DFT results

hexagonal CeCuSn (space group P6₃/mmc)
functional: r2SCAN
ε″ (interband, 3 eV): 9.6
ε″ (interband, 5 eV): 10

cubic Ni₄N
functional: r2SCAN
ε″ (interband, 0.5 eV): 72
ε″ (interband, 0.75 eV): 45
ε″ (interband, 1 eV): 33
ε″ (interband, 1.25 eV): 20
ε″ (interband, 1.5 eV): 14
ε″ (interband, 2 eV): 9.5